Simulation summary

triclinic MgV$_{4}$O$_{4}$(PO$_{4}$)$_{4}$ [P$\bar{1}$, #2]
functional: r²SCAN+U
energy above the hull (EAH): 64 meV per atom
theoretical density: 3.43 g/cm3